DFT results

| formula | space group | system | theory | result |
|---|---|---|---|---|
| stannite Cu₂HgSiTe₄ | - | Ru_Si, 1 in every 5 substituted | r2SCAN+D3(BJ)-ATM | computed maximum gap around the Fermi energy 0.465 eV; computed ε(lowest unoccupied) − ε(highest occupied) 0.465 eV |
| TiWMoAl(1 1 0) slab | F4̄3m, cubic | t_film = 8.8 Å | SOGGA | work function φ 4.6 eV |
| A15 niobium-tin | Pm3̄n, cubic | Sr_Nb, 1 in every 24 substituted | DFT (PBEsol) | substitution energy E_sub 2.8 eV |
| Mg₃Hf₂TaN₆ | C2/m, monoclinic | neutral V_Mg (site 2 of 2), 36-atom supercell | DFT (PBEsol) | density of electronic states g(E) within roughly 0.4 eV on either side of the Fermi level 0.095 states/eV per atom |